First-principles data

Within optB88-vdW//rev-vdW-DF2, NH3 on the (111) surface of molybdenum (remark: the same calculation in rev-vdW-DF2 missed its lab check on binding energies) is found to have a ΔG of adsorption at 200 °C and a pressure of 10 Pa, harmonic adsorbate model of 0.00 eV, a ΔG of adsorption at 300 °C and a pressure of 10 Pa, harmonic adsorbate model of 0.21 eV and a ΔG of adsorption at 400 °C and a pressure of 10 Pa, harmonic adsorbate model of 0.42 eV.